Ir2LaPtY2Zn3 in Amm2, #38 by r2SCAN -> single-crystal elastic constant C11 149 GPa, single-crystal elastic constant C12 91.6 GPa, single-crystal elastic constant C13 101 GPa, single-crystal elastic constant C22 151 GPa, single-crystal elastic constant C23 77.3 GPa, single-crystal elastic constant C33 150 GPa
YZr2As3 in Immm by r2SCAN -> single-crystal elastic constant C11 191 GPa, single-crystal elastic constant C12 32.0 GPa, single-crystal elastic constant C13 108 GPa, single-crystal elastic constant C22 262 GPa, single-crystal elastic constant C23 31.5 GPa, single-crystal elastic constant C33 193 GPa
RuO2F in Pnna by r2SCAN -> single-crystal elastic constant C44 29.6 GPa, single-crystal elastic constant C55 30.9 GPa, single-crystal elastic constant C66 12.6 GPa
barium cobalt carbide Ba3CoC4 in C2/m, #12 by r2SCAN -> single-crystal elastic constant C11 118 GPa, single-crystal elastic constant C12 14.3 GPa, single-crystal elastic constant C13 42.1 GPa, single-crystal elastic constant C22 70.9 GPa, single-crystal elastic constant C23 21.5 GPa, single-crystal elastic constant C33 66.5 GPa